Calculated properties

r2SCAN meta-GGA predicts that In₃S₆Sb (P2₁/m) has a lattice constant a of 10.78 Å, a lattice constant b of 3.879 Å, a lattice constant c of 12.63 Å, a density of 4.558 g/cm³, a mean distance to the nearest neighbour of 2.508 Å and a β of the conventional cell of 114.8 °. r2SCAN+D3(BJ) gives Ta replacing Ti (Ta(Ti)) in ordered Hf₀.₅Ti₀.₅Se₂ (P2/m) (1 of 4 replaced) a lattice constant a of 6.139 Å, a lattice constant b of 3.641 Å, a lattice constant c of 6.316 Å, a mean distance from the doped site to its 6 nearest neighbours of 2.588 Å and a change in volume per atom of -0.057 %. DFT (PBEsol) predicts that Ru substituting for Co (next to 4 Co and 8 Pt) in Co2Pt2PdNi (P4mm) (12.5% Ru) has a lattice constant a of 2.655 Å, a lattice constant c of 11.00 Å, a mean distance from the doped site to its 12 nearest neighbours of 2.654 Å and a change in volume per atom of 0.938 %. r2SCAN meta-GGA gives TiPt₂Cu intermetallic (P4/mmm) a lattice constant a of 3.242 Å, a lattice constant c of 5.510 Å, a density of 14.38 g/cm³, a mean distance to the nearest neighbour of 2.668 Å and a shortest distance between two atoms of 2.662 Å.